Relaxed structures from a DFT study of interstitial H in amorphous In2O3 (in cells of 150 atoms)

They can include metastable forms and reference structures, such as a clean host or a free molecule. Learned potentials proposed many of the starting structures, and made any amorphous part.

A periodic cell (HIn60O90, charge -1), relaxed in r2SCAN:
151
Lattice="12.582 0 0 0 12.582 0 0 0 12.582" pbc="T T T"
O 11.075 3.037 0.033
O 0.196 10.043 0.134
O 6.09 0.895 0.161
In 6.295 5.83 0.204
In 3.507 7.987 0.214
O 3.047 12.217 0.167
In 9.438 9.576 0.416
O 7.571 8.454 0.487
In 5.016 11.506 0.512
In 8.586 3.643 0.648
O 11.948 6.192 0.726
In 11.688 11.944 0.665
O 6.433 3.685 0.814
In 9.832 6.491 0.77
O 1.528 4.5 0.938
O 4.188 6.016 0.869
O 8.375 11.352 1.106
O 1.583 8.031 1.389
O 4.694 9.502 1.396
O 9.204 1.824 1.621
O 2.441 1.913 1.649
In 5.051 2.118 1.653
O 10.862 10.484 1.889
In 11.342 2.543 2.04
O 9.738 8.124 1.978
O 12.388 0.675 2.148
O 9.315 4.903 2.135
O 6.626 6.281 2.167
In 0.785 6.208 2.313
In 6.567 8.433 2.347
In 2.355 0.048 2.444
In 0.196 9.576 2.428
O 4.546 12.554 2.379
O 1.983 10.62 2.692
In 2.09 3.571 2.913
O 12.447 4.149 2.936
In 4.52 5.814 3.027
O 4.276 3.526 3.051
In 8.913 11.189 3.109
O 6.447 1.693 3.249
In 3.618 9.453 3.335
H 10.179 12.539 3.287
O 2.445 5.647 3.426
O 12.301 7.768 3.431
O 6.855 10.322 3.391
O 4.829 7.849 3.547
In 8.63 1.864 3.6
In 7.993 5.583 3.823
O 7.934 7.735 4.045
In 10.141 8.086 3.954
O 10.8 2.255 4.115
In 5.809 12.268 4.089
In 11.821 0.196 4.202
O 1.422 0.338 4.434
O 12.308 10.666 4.409
O 8.035 0.102 4.501
O 5.891 5.165 4.484
O 8.105 3.538 4.628
In 5.687 3.04 4.672
O 10.053 5.999 4.694
O 3.963 11.037 4.715
In 11.392 4.314 4.798
O 9.404 10.036 4.779
O 1.83 3.176 4.951
O 2.224 8.818 5.043
In 7.205 9.267 5.304
In 0.481 7.613 5.449
In 1.716 10.942 5.355
O 0.314 5.58 5.514
O 4.756 1.25 5.612
O 11.134 8.28 5.943
In 2.457 1.534 5.957
O 6.505 11.193 6.008
O 10.633 12.508 6.153
In 2.012 4.699 6.343
O 7.932 5.721 6.349
In 10.98 10.367 6.28
O 5.633 8.035 6.413
In 5.795 5.77 6.473
O 3.661 5.919 6.477
In 8.364 12.33 6.506
O 6.18 3.521 6.722
In 8.403 3.706 6.734
In 9.597 6.926 6.652
In 3.398 7.963 6.741
O 10.701 3.695 6.768
In 4.554 11.453 6.762
O 8.417 8.628 6.938
O 2.611 12.296 6.899
O 0.375 10.824 7.045
O 8.771 1.657 7.412
In 11.108 1.565 7.519
O 0.646 1.699 7.498
O 3.247 2.942 7.463
O 1.227 7.706 7.454
O 3.531 9.849 7.552
In 5.131 2.039 7.8
O 0.9 4.668 8.192
In 6.854 8.223 8.167
O 8.385 11.258 8.225
O 5.285 12.58 8.337
O 6.173 6.215 8.53
O 10.338 6.558 8.529
In 0.411 9.355 8.512
In 1.203 12.456 8.515
O 10.879 9.79 8.575
In 11.182 4.624 8.72
O 8.739 4.208 8.834
O 3.317 7.495 9.03
In 1.893 3.008 9.118
O 11.616 0.099 9.193
O 5.868 9.629 9.316
O 10.755 2.619 9.429
In 8.501 2.197 9.519
O 6.335 2.3 9.466
In 1.364 6.397 9.486
In 6.697 11.692 9.529
In 3.706 9.51 9.559
O 1.694 10.688 9.604
In 9.937 11.466 9.715
O 2.436 1.088 9.827
In 4.606 6.119 9.88
O 8.038 7.679 9.918
In 10.19 8.216 9.889
In 7.786 5.593 9.957
O 3.015 4.73 10.055
O 0.074 8.086 10.082
O 8.282 0.225 10.315
O 12.146 5.44 10.39
O 5.985 4.85 10.902
O 9.086 9.968 10.912
In 11.699 1.532 10.961
O 0.883 2.886 11.074
In 6.832 9.004 11.241
In 5.979 2.725 11.447
O 5.31 7.457 11.471
O 3.327 9.647 11.544
O 6.224 11.002 11.501
O 8.196 2.499 11.575
O 2.039 6.747 11.595
In 1.729 10.989 11.68
O 10.366 0.085 11.845
O 0.547 0.213 11.915
O 10.574 7.989 11.945
In 2.326 1.509 11.985
O 8.438 5.534 12.049
In 12.488 4.478 12.149
O 3.985 2.849 12.214
In 3.039 4.785 12.182
In 0.19 7.88 12.169
In 8.275 0.471 12.481

A periodic cell (HIn60O90, charge -1), relaxed in HSE06:
151
Lattice="12.582 0 0 0 12.582 0 0 0 12.582" pbc="T T T"
O 11.083 3.048 0.049
O 0.216 10.043 0.121
O 6.114 0.895 0.169
In 6.292 5.824 0.204
In 3.498 7.985 0.211
O 3.054 12.213 0.154
In 9.438 9.578 0.418
O 7.56 8.502 0.496
In 5.013 11.515 0.505
In 8.59 3.656 0.642
O 11.951 6.194 0.708
In 11.693 11.943 0.663
O 6.445 3.686 0.803
In 9.841 6.496 0.757
O 1.517 4.492 0.928
O 4.188 6.017 0.857
O 8.419 11.371 1.11
O 1.571 8.026 1.377
O 4.673 9.52 1.391
O 9.193 1.862 1.642
O 2.363 1.894 1.66
In 5.109 2.12 1.658
O 10.889 10.472 1.874
In 11.34 2.549 2.048
O 9.747 8.119 1.966
O 9.288 4.935 2.118
O 12.333 0.678 2.152
O 6.609 6.292 2.157
In 0.785 6.204 2.295
In 6.554 8.439 2.343
In 0.207 9.573 2.415
O 4.563 12.572 2.374
In 2.39 0.045 2.468
O 1.983 10.625 2.692
In 2.094 3.564 2.911
O 4.284 3.509 3.026
O 12.446 4.149 2.951
In 4.521 5.817 3.015
In 8.916 11.193 3.114
O 6.454 1.698 3.281
In 3.617 9.467 3.339
H 10.167 12.549 3.288
O 2.452 5.634 3.375
O 12.313 7.772 3.43
O 6.862 10.321 3.391
O 4.811 7.855 3.513
In 8.638 1.874 3.62
In 7.986 5.586 3.812
In 10.141 8.075 3.939
O 7.93 7.731 4.037
O 10.804 2.264 4.121
In 5.815 12.269 4.096
In 11.822 0.203 4.194
O 1.425 0.34 4.436
O 12.314 10.687 4.407
O 8.045 0.109 4.51
O 5.882 5.159 4.478
O 8.125 3.556 4.632
In 5.664 3.041 4.675
O 10.048 6.006 4.704
O 3.965 11.049 4.707
In 11.389 4.33 4.806
O 9.417 10.02 4.756
O 1.911 3.186 4.96
O 2.22 8.832 5.049
In 7.209 9.265 5.297
In 1.707 10.947 5.359
O 0.332 5.579 5.511
In 0.476 7.612 5.452
O 4.751 1.255 5.615
O 11.129 8.282 5.93
In 2.457 1.527 5.974
O 6.502 11.193 5.991
In 11.003 10.372 6.24
O 10.629 12.503 6.158
In 2.017 4.699 6.356
O 7.928 5.722 6.368
O 5.631 8.024 6.405
In 5.793 5.776 6.464
O 3.658 5.926 6.464
In 8.364 12.341 6.511
O 6.178 3.517 6.711
In 8.4 3.714 6.737
In 9.585 6.939 6.652
In 3.386 7.963 6.744
O 10.705 3.702 6.778
In 4.555 11.453 6.758
O 8.389 8.621 6.933
O 2.607 12.282 6.897
O 0.369 10.808 7.046
O 8.772 1.667 7.417
O 1.229 7.727 7.441
In 11.105 1.559 7.532
O 0.636 1.677 7.495
O 3.254 2.908 7.494
O 3.577 9.836 7.562
In 5.144 2.038 7.799
O 0.94 4.667 8.202
In 6.834 8.214 8.162
O 8.375 11.282 8.227
O 5.316 12.58 8.315
O 6.155 6.214 8.531
O 10.331 6.558 8.521
In 0.396 9.349 8.519
In 1.2 12.454 8.518
O 10.874 9.776 8.595
In 11.162 4.622 8.724
O 8.724 4.204 8.845
O 3.312 7.476 9.034
In 1.907 3.006 9.139
O 11.598 0.095 9.198
O 5.873 9.614 9.324
O 10.751 2.614 9.431
In 8.492 2.194 9.523
O 6.329 2.297 9.476
In 1.37 6.385 9.505
In 6.696 11.689 9.536
In 3.707 9.485 9.558
O 1.683 10.687 9.595
In 9.926 11.459 9.706
O 2.407 1.084 9.841
In 4.604 6.117 9.893
O 8.028 7.675 9.911
In 10.17 8.215 9.888
In 7.772 5.594 9.956
O 3.035 4.718 10.088
O 0.1 8.066 10.078
O 8.28 0.222 10.324
O 12.154 5.409 10.373
O 5.989 4.851 10.906
O 9.089 9.972 10.918
In 11.701 1.528 10.961
O 0.877 2.874 11.08
In 6.826 9.001 11.243
In 5.978 2.724 11.451
O 5.315 7.452 11.475
O 3.296 9.62 11.524
O 6.193 10.992 11.489
O 8.198 2.502 11.579
O 2.038 6.733 11.603
In 1.732 10.994 11.666
O 10.377 0.106 11.86
O 0.545 0.207 11.919
O 10.576 7.992 11.932
In 2.313 1.505 12.007
O 8.432 5.549 12.047
In 12.488 4.473 12.142
O 3.988 2.831 12.24
In 3.042 4.771 12.201
In 0.194 7.886 12.159
In 8.298 0.485 12.486

A periodic cell (HIn60O90, charge +1), relaxed in r2SCAN:
151
Lattice="12.582 0 0 0 12.582 0 0 0 12.582" pbc="T T T"
O 11.057 3.052 0.041
O 6.109 0.861 0.173
In 6.339 5.839 0.209
In 3.505 7.967 0.217
O 0.129 10.044 0.228
O 2.981 12.232 0.195
In 9.427 9.537 0.39
O 7.558 8.423 0.499
In 4.959 11.499 0.465
In 8.664 3.613 0.605
In 11.603 11.944 0.659
O 1.519 4.313 0.765
O 12.003 6.152 0.755
In 9.857 6.465 0.791
H 1.577 3.323 0.934
O 6.486 3.652 0.85
O 4.21 5.974 0.858
O 8.353 11.314 1.052
O 1.603 8.024 1.428
O 4.674 9.531 1.405
O 9.236 1.781 1.597
O 1.947 2.001 1.632
In 5.226 2.087 1.7
In 11.392 2.551 2.039
O 9.81 8.127 1.964
O 10.768 10.563 1.979
O 9.325 4.875 2.137
O 6.621 6.263 2.183
O 4.454 0.077 2.334
O 12.136 0.581 2.257
In 6.522 8.426 2.347
In 2.289 0.108 2.392
In 0.743 6.245 2.416
In 0.139 9.652 2.482
O 1.946 10.67 2.728
O 12.504 4.171 2.929
In 4.542 5.789 2.997
In 8.88 11.07 3.034
O 4.258 3.341 3.094
In 2.104 3.514 3.129
O 2.476 5.572 3.307
In 3.538 9.414 3.31
O 6.515 1.512 3.403
O 6.824 10.335 3.378
O 4.777 7.828 3.506
O 12.303 7.831 3.466
In 8.664 1.944 3.553
In 7.983 5.588 3.827
O 7.917 7.757 4.018
In 10.133 8.076 3.96
In 5.69 12.177 4.006
O 10.847 2.275 4.115
O 8.749 0.079 4.341
In 11.849 0.29 4.336
O 1.456 0.41 4.415
O 12.273 10.749 4.432
O 5.841 5.106 4.472
O 8.057 3.545 4.616
In 5.689 2.981 4.732
O 10.066 5.998 4.687
O 3.981 11.003 4.702
In 11.448 4.337 4.815
O 9.402 10.012 4.772
O 1.684 3.203 5.101
O 2.212 8.854 5.06
In 7.227 9.305 5.311
In 1.715 10.982 5.341
O 0.39 5.643 5.424
In 0.474 7.675 5.506
O 4.683 1.265 5.673
O 6.577 11.392 5.86
In 2.462 1.562 6.011
O 11.119 8.289 5.96
O 10.764 12.54 6.209
O 7.914 5.737 6.284
In 10.978 10.369 6.306
In 2.01 4.766 6.425
In 5.778 5.777 6.448
O 5.653 8.072 6.391
In 8.46 12.388 6.397
O 3.659 5.98 6.467
In 9.577 6.938 6.643
O 6.187 3.523 6.746
In 8.401 3.729 6.721
In 4.578 11.526 6.732
O 10.716 3.731 6.759
In 3.418 8.023 6.761
O 8.41 8.647 6.942
O 2.593 12.291 6.886
O 0.391 10.796 7.048
O 8.794 1.685 7.367
O 0.664 1.722 7.546
O 3.246 3.004 7.482
O 1.241 7.721 7.492
In 11.126 1.611 7.553
O 3.604 9.901 7.566
In 5.109 2.067 7.842
O 8.418 11.298 8.126
O 0.868 4.714 8.217
In 6.854 8.205 8.168
O 5.288 0.011 8.338
O 6.177 6.198 8.511
O 10.309 6.578 8.517
In 0.415 9.368 8.549
In 1.198 12.445 8.512
O 10.884 9.779 8.586
In 11.152 4.653 8.707
O 8.729 4.214 8.814
In 1.859 3.016 9.098
O 3.326 7.54 9.059
O 11.619 0.103 9.194
O 5.89 9.626 9.312
O 10.736 2.644 9.439
In 8.479 2.194 9.49
O 6.322 2.322 9.487
In 1.374 6.437 9.506
In 6.718 11.668 9.471
In 3.719 9.564 9.581
O 1.697 10.71 9.635
In 9.928 11.457 9.67
O 2.462 1.095 9.794
In 4.618 6.145 9.865
O 8.02 7.663 9.934
In 10.176 8.206 9.898
O 3.035 4.73 10.021
In 7.778 5.58 9.961
O 0.131 8.132 10.148
O 8.275 0.211 10.266
O 12.089 5.527 10.357
In 11.676 1.509 10.94
O 5.965 4.851 10.934
O 9.084 9.956 10.894
O 0.836 2.87 11.026
In 6.822 9.009 11.248
In 5.972 2.718 11.468
O 5.3 7.464 11.486
O 6.197 11.009 11.473
O 8.184 2.476 11.555
O 2.033 6.682 11.641
O 3.298 9.657 11.575
In 1.664 10.956 11.72
O 10.335 0.075 11.806
O 0.509 0.203 11.946
In 2.317 1.471 11.891
In 12.411 4.497 12.041
O 8.459 5.515 12.05
O 10.581 7.956 11.952
In 3.127 4.774 12.12
In 0.198 7.869 12.223
O 3.967 2.791 12.295
In 8.26 0.438 12.435

A periodic cell (HIn60O90, charge +1), relaxed in HSE06:
151
Lattice="12.582 0 0 0 12.582 0 0 0 12.582" pbc="T T T"
O 11.056 3.064 0.057
O 6.122 0.866 0.18
In 6.32 5.823 0.209
In 3.491 7.959 0.213
O 0.141 10.05 0.222
O 2.99 12.223 0.182
In 9.427 9.545 0.389
O 7.55 8.48 0.506
In 4.96 11.502 0.459
In 8.643 3.632 0.607
O 1.504 4.271 0.749
O 12.001 6.146 0.738
In 11.614 11.952 0.669
O 6.474 3.65 0.838
In 9.86 6.472 0.775
H 1.566 3.292 0.931
O 4.203 5.969 0.851
O 8.405 11.346 1.062
O 1.579 8.018 1.408
O 4.655 9.54 1.398
O 9.21 1.837 1.626
O 1.968 1.978 1.663
In 5.254 2.08 1.711
O 9.817 8.124 1.949
O 10.792 10.554 1.972
In 11.361 2.579 2.053
O 9.298 4.909 2.121
O 6.605 6.275 2.169
O 4.487 0.061 2.328
O 12.069 0.611 2.263
In 6.515 8.429 2.34
In 2.34 0.099 2.409
In 0.732 6.244 2.402
In 0.153 9.649 2.469
O 1.951 10.672 2.723
O 12.5 4.176 2.947
In 4.541 5.802 2.992
In 8.902 11.07 3.037
O 4.273 3.326 3.086
In 2.115 3.508 3.127
O 2.476 5.558 3.245
In 3.548 9.437 3.316
O 6.512 1.511 3.431
O 6.844 10.327 3.376
O 4.765 7.839 3.478
O 12.314 7.836 3.464
In 8.664 1.943 3.585
In 7.976 5.592 3.821
In 10.135 8.063 3.943
O 7.918 7.751 4.008
In 5.719 12.161 4.002
O 10.845 2.295 4.133
O 8.726 0.071 4.348
In 11.875 0.319 4.333
O 1.47 0.412 4.417
O 12.289 10.777 4.424
O 5.834 5.11 4.466
O 8.064 3.556 4.62
In 5.674 2.985 4.736
O 10.063 6.009 4.698
O 3.993 11.02 4.695
In 11.443 4.359 4.829
O 9.421 9.997 4.751
O 1.771 3.213 5.106
O 2.211 8.87 5.062
In 7.235 9.296 5.302
In 1.709 10.985 5.347
O 0.405 5.642 5.43
In 0.474 7.672 5.507
O 4.679 1.28 5.696
O 11.12 8.295 5.948
O 6.581 11.384 5.853
In 2.475 1.557 6.03
O 10.769 12.546 6.195
O 7.914 5.739 6.297
In 11.011 10.38 6.253
In 2.019 4.768 6.438
In 5.779 5.786 6.441
O 5.652 8.064 6.382
In 8.458 12.392 6.405
O 3.658 5.989 6.452
In 9.568 6.955 6.646
O 6.185 3.526 6.738
In 8.394 3.737 6.727
In 4.581 11.531 6.73
O 10.717 3.741 6.772
In 3.408 8.024 6.763
O 8.383 8.641 6.94
O 2.588 12.277 6.883
O 0.385 10.782 7.051
O 8.794 1.691 7.368
O 0.654 1.705 7.545
O 3.252 2.978 7.516
O 1.246 7.743 7.477
In 11.122 1.608 7.56
O 3.648 9.891 7.57
In 5.124 2.068 7.841
O 8.412 11.32 8.132
O 0.899 4.715 8.224
In 6.83 8.204 8.164
O 5.319 0.011 8.32
O 6.158 6.203 8.511
O 10.298 6.581 8.515
In 1.19 12.439 8.511
In 0.397 9.357 8.556
O 10.881 9.762 8.611
In 11.133 4.653 8.712
O 8.712 4.211 8.826
In 1.86 3.01 9.107
O 3.326 7.523 9.059
O 11.601 0.1 9.196
O 5.89 9.617 9.324
O 10.729 2.638 9.438
In 8.473 2.192 9.497
O 6.32 2.315 9.496
In 1.385 6.421 9.524
In 6.717 11.667 9.482
In 3.711 9.542 9.576
O 1.682 10.707 9.627
In 9.92 11.45 9.661
O 2.433 1.085 9.797
In 4.614 6.139 9.875
O 8.002 7.662 9.929
In 10.138 8.21 9.897
O 3.044 4.726 10.043
In 7.761 5.582 9.96
O 0.185 8.112 10.151
O 8.277 0.209 10.278
O 12.098 5.496 10.344
In 11.676 1.5 10.937
O 5.966 4.849 10.932
O 9.086 9.962 10.9
O 0.824 2.851 11.022
In 6.806 9.003 11.252
In 5.967 2.713 11.47
O 5.3 7.454 11.493
O 6.174 11 11.467
O 8.183 2.481 11.562
O 3.267 9.626 11.554
O 2.036 6.658 11.655
In 1.665 10.954 11.71
O 10.348 0.098 11.83
In 2.315 1.458 11.887
O 10.584 7.959 11.935
O 0.513 0.197 11.951
In 12.406 4.484 12.033
In 3.119 4.759 12.134
O 8.442 5.531 12.051
In 0.197 7.867 12.214
O 3.959 2.778 12.279
In 8.279 0.457 12.439

A periodic cell (HIn60O90, charge +1), relaxed in r2SCAN:
151
Lattice="12.582 0 0 0 12.582 0 0 0 12.582" pbc="T T T"
O 11.068 3.055 0.036
O 6.12 0.864 0.163
In 6.316 5.834 0.218
In 3.508 7.977 0.197
O 0.107 10.049 0.208
O 2.984 12.236 0.193
In 9.437 9.576 0.37
In 4.967 11.474 0.441
O 7.582 8.426 0.494
In 8.675 3.632 0.592
O 11.946 6.19 0.742
In 11.645 11.983 0.658
In 9.823 6.507 0.785
O 6.491 3.649 0.852
O 4.202 5.988 0.875
O 1.537 4.508 0.977
O 8.354 11.327 1.057
H 2.864 2.291 1.246
O 1.599 8.054 1.381
O 4.684 9.515 1.404
O 9.222 1.806 1.622
O 2.065 1.937 1.689
In 5.338 2.075 1.746
O 9.836 8.184 1.96
O 10.793 10.623 1.982
In 11.341 2.576 2.051
O 9.315 4.9 2.126
O 12.215 0.648 2.227
O 6.617 6.256 2.188
O 4.533 0.042 2.32
In 0.795 6.257 2.315
In 6.538 8.417 2.339
In 2.403 0.013 2.448
In 0.13 9.632 2.462
O 1.96 10.611 2.693
O 4.22 3.342 3.041
In 2.025 3.646 3.036
O 12.427 4.181 2.959
In 4.525 5.803 3.017
In 8.901 11.05 3.034
In 3.554 9.388 3.322
O 2.463 5.679 3.443
O 12.32 7.809 3.446
O 6.847 10.312 3.378
O 6.512 1.531 3.457
O 4.82 7.833 3.537
In 8.667 1.937 3.593
In 7.975 5.582 3.831
O 7.932 7.745 4.009
In 10.149 8.054 3.958
In 5.756 12.14 4.007
O 10.834 2.226 4.135
O 8.629 0.051 4.338
In 11.89 0.284 4.305
O 1.49 0.373 4.392
O 12.291 10.745 4.418
O 5.825 5.092 4.482
O 8.08 3.561 4.628
O 10.048 5.996 4.699
O 3.98 11.021 4.671
In 5.624 2.987 4.75
In 11.418 4.336 4.836
O 9.413 9.999 4.771
O 1.721 3.202 5.023
O 2.224 8.846 5.057
In 7.232 9.274 5.314
In 1.721 10.956 5.353
O 0.339 5.619 5.499
In 0.489 7.643 5.477
O 4.67 1.264 5.689
O 6.567 11.353 5.876
In 2.453 1.567 5.98
O 11.136 8.279 5.952
O 10.749 12.534 6.172
O 7.904 5.743 6.313
In 10.979 10.363 6.287
In 2.013 4.752 6.379
O 5.653 8.055 6.396
In 8.453 12.374 6.401
In 5.773 5.761 6.47
O 3.66 5.965 6.49
In 8.391 3.732 6.733
In 9.592 6.926 6.656
In 4.569 11.533 6.719
O 6.176 3.512 6.758
O 10.697 3.732 6.778
In 3.415 8.006 6.767
O 2.585 12.294 6.869
O 8.415 8.631 6.95
O 0.384 10.802 7.044
O 8.781 1.676 7.368
In 11.106 1.615 7.529
O 0.647 1.725 7.506
O 3.232 3.02 7.454
O 1.247 7.726 7.473
O 3.597 9.899 7.545
In 5.083 2.058 7.854
O 8.416 11.288 8.124
O 0.877 4.726 8.204
In 6.847 8.19 8.17
O 5.289 0 8.335
O 6.147 6.192 8.54
O 10.332 6.565 8.531
In 0.411 9.356 8.531
In 1.169 12.436 8.475
O 10.881 9.785 8.565
In 11.173 4.65 8.748
O 8.703 4.209 8.828
In 1.847 3.042 9.071
O 3.322 7.534 9.061
O 11.613 0.118 9.177
O 5.889 9.62 9.313
O 10.726 2.644 9.429
In 8.456 2.197 9.491
O 6.285 2.307 9.512
In 1.363 6.427 9.509
In 6.726 11.659 9.464
In 3.718 9.564 9.56
O 1.689 10.703 9.626
O 2.499 1.1 9.675
In 9.935 11.465 9.652
In 4.584 6.124 9.899
O 8.022 7.659 9.927
In 10.168 8.217 9.88
In 7.749 5.575 9.97
O 3.028 4.691 10.093
O 0.083 8.11 10.116
O 8.284 0.215 10.257
O 12.153 5.451 10.421
In 11.662 1.538 10.94
O 9.075 9.976 10.874
O 0.87 2.851 11.035
O 5.941 4.829 10.953
In 6.831 8.999 11.243
In 5.946 2.714 11.491
O 5.309 7.457 11.491
O 6.232 11.01 11.474
O 8.178 2.478 11.56
O 2.047 6.737 11.608
O 3.351 9.694 11.566
In 2.323 1.398 11.73
In 1.667 10.92 11.721
O 10.346 0.093 11.819
O 0.523 0.185 11.875
O 10.557 7.985 11.935
O 8.431 5.529 12.051
In 12.514 4.473 12.163
In 3.043 4.759 12.205
In 0.17 7.861 12.19
In 8.268 0.44 12.424
O 3.893 2.734 12.387

A periodic cell (HIn60O90, charge +1), relaxed in HSE06:
151
Lattice="12.582 0 0 0 12.582 0 0 0 12.582" pbc="T T T"
O 11.072 3.065 0.055
O 6.134 0.87 0.173
In 6.301 5.821 0.216
In 3.497 7.974 0.192
O 0.127 10.054 0.201
O 2.991 12.231 0.181
In 9.429 9.575 0.366
In 4.963 11.477 0.432
O 7.562 8.481 0.495
In 8.659 3.646 0.594
O 11.947 6.191 0.726
In 11.65 11.982 0.665
O 6.482 3.646 0.841
In 9.83 6.508 0.77
O 4.197 5.986 0.868
O 1.52 4.483 0.965
O 8.408 11.354 1.064
H 2.865 2.262 1.258
O 1.582 8.049 1.365
O 4.662 9.527 1.395
O 2.087 1.916 1.735
O 9.203 1.857 1.65
In 5.365 2.069 1.758
O 9.812 8.173 1.95
O 10.816 10.598 1.971
In 11.326 2.591 2.064
O 9.291 4.93 2.11
O 12.152 0.659 2.235
O 6.604 6.265 2.175
O 4.562 0.029 2.314
In 0.795 6.252 2.294
In 6.537 8.418 2.333
In 2.451 0.002 2.478
In 0.146 9.629 2.451
O 1.964 10.614 2.696
O 4.238 3.329 3.032
In 2.035 3.646 3.04
O 12.432 4.177 2.979
In 4.532 5.816 3.012
In 8.927 11.048 3.034
In 3.563 9.405 3.327
O 2.472 5.673 3.388
O 12.328 7.813 3.439
O 6.871 10.302 3.373
O 6.509 1.526 3.488
O 4.812 7.845 3.506
In 8.671 1.939 3.62
In 7.972 5.582 3.821
In 10.151 8.041 3.94
O 7.929 7.734 4.006
In 5.785 12.118 3.993
O 10.839 2.241 4.15
O 8.641 0.045 4.338
In 11.903 0.306 4.307
O 1.496 0.377 4.396
O 12.301 10.771 4.413
O 5.822 5.09 4.476
O 8.101 3.575 4.632
O 10.048 6.004 4.71
O 3.994 11.04 4.658
In 5.6 2.988 4.753
In 11.418 4.355 4.849
O 9.43 9.982 4.751
O 1.809 3.217 5.033
O 2.223 8.862 5.057
In 7.242 9.265 5.306
In 1.71 10.959 5.359
O 0.362 5.617 5.497
In 0.488 7.641 5.473
O 4.654 1.287 5.716
O 11.136 8.281 5.938
O 6.572 11.353 5.86
In 2.456 1.565 6.004
In 11.005 10.368 6.245
O 10.751 12.535 6.17
O 7.905 5.744 6.331
In 2.025 4.755 6.4
O 5.655 8.049 6.388
In 8.454 12.381 6.401
In 5.776 5.77 6.46
O 3.662 5.977 6.473
O 6.174 3.514 6.747
In 8.386 3.739 6.738
In 9.583 6.942 6.656
In 4.571 11.544 6.711
O 10.702 3.74 6.79
In 3.406 8.009 6.768
O 8.391 8.626 6.948
O 2.577 12.28 6.864
O 0.377 10.79 7.047
O 8.78 1.683 7.368
In 11.1 1.614 7.54
O 0.635 1.708 7.505
O 3.233 3.001 7.493
O 1.252 7.75 7.455
O 3.644 9.892 7.546
In 5.095 2.065 7.853
O 8.406 11.311 8.124
O 0.906 4.729 8.216
In 6.828 8.187 8.165
O 5.319 0.004 8.311
O 6.129 6.197 8.54
O 10.32 6.565 8.527
In 0.393 9.346 8.534
In 1.157 12.428 8.472
O 10.876 9.768 8.578
O 8.681 4.203 8.84
In 11.158 4.649 8.752
In 1.847 3.038 9.086
O 3.316 7.518 9.062
O 11.594 0.115 9.182
O 5.889 9.611 9.319
O 10.722 2.641 9.431
In 8.445 2.194 9.498
O 6.277 2.297 9.524
In 1.368 6.415 9.532
In 6.722 11.66 9.469
In 3.71 9.543 9.552
O 1.672 10.699 9.616
In 9.925 11.456 9.635
O 2.463 1.089 9.683
In 4.58 6.119 9.907
O 8.007 7.658 9.922
In 10.142 8.218 9.88
In 7.734 5.578 9.969
O 3.036 4.689 10.119
O 0.111 8.091 10.114
O 8.284 0.212 10.265
O 12.158 5.423 10.409
In 11.658 1.534 10.942
O 9.086 9.98 10.875
O 0.859 2.836 11.034
O 5.943 4.828 10.952
In 6.809 8.995 11.24
In 5.941 2.71 11.497
O 5.304 7.448 11.494
O 3.32 9.668 11.542
O 6.206 11.003 11.463
O 8.178 2.48 11.566
O 2.044 6.724 11.619
In 2.316 1.39 11.728
In 1.669 10.925 11.707
O 10.357 0.119 11.845
O 0.523 0.183 11.886
O 10.557 7.988 11.924
O 8.417 5.542 12.052
In 12.508 4.464 12.156
In 3.038 4.749 12.222
In 0.17 7.865 12.183
In 8.285 0.454 12.425
O 3.88 2.72 12.381
